| compound | symmetry | case | method | remark | mean electron effective mass [m_e] |
|---|---|---|---|---|---|
| monoclinic BiSb₃Se₃Te₃ | Cm | - | r²SCAN | doubtful: the gap is so narrow that the bands may be inverted | 0.28 |
| monoclinic C₅Si₄Sn | Cm | - | optB88-vdW | - | 0.29 |
| beta-gallium monoselenide | - | 2D sheet, thickness of 2 layers | r2SCAN+D4 | doubtful | 0.16 |
| YScTa2O8 | P2 | - | PBEsol | doubtful | 1.75 |